Calculated properties

Q: What does HISS + transition-state theory with r2SCAN prefactors give for oxygen vacancy in amorphous indium–tin–zinc oxide (In:Sn:Zn atomic ratio 3:1:2) (averaged over sites) (remark: a learned potential made the glass; not checked against measurements)?
A: The log10(k/s⁻¹) for the lowest-barrier vacancy jump at 100 °C, q = +2 is 3.4.

Q: What does r2SCAN give for Mg on Al's site next to N on O's site in rhombohedral LaAlO3 (R-3c) (charge +4, C1 symmetry, local vibrational mode: the 3rd highest of 4 found about its light atoms, mostly of atoms other than the defect's N and Mg)?
A: The squared amplitude of the normalised mass-weighted eigenvector on one O atom at a distance of 1.29 Å from the defect N is 0.40, the squared amplitude of the normalised mass-weighted eigenvector on one O atom at a distance of 1.30 Å from the defect N is 0.40 and the KE(defect N)/KE(mode) is 0.09.

Task: estimate the r2SCAN result for Si on Al's site at the As core of the 90° Shockley partial in AlAs (F-43m) (Burgers vector 1/6⟨112⟩, line along ⟨110⟩, glide plane (111), core structure: glide set, with the double-period reconstruction, one defect per 16.1 Å of line) (remark: not checked against measurements; includes the potential of a charged line, which depends on the cell).
Answer: Fermi level above the bulk VBM at which the defect at the core changes between charge states -1 and -3 0.81 eV

Task: estimate the optB86b-vdW on r2SCAN geometries result for a Cd_N center in tetragonal dititanium nitride (P42/mnm) (Δμi ≤ 0 and vacancy E_f ≥ 0 as the only bounds on the rich limits, no limits from other compounds) (remark: not checked against measurements).
Answer: defect formation energy of dissolved Cd, Ti-rich chemical potentials, bulk Cd reference 5.18 eV and defect formation energy of dissolved Cd, N-rich chemical potentials, bulk Cd reference 9.53 eV